Simulation summary

Q: What does LAK give for Ru$_{6}$NbTa (space group P4/mmm) (-1.6% biaxial strain in the (001) plane)?
A: The calculated energy band gap is 0.00 eV.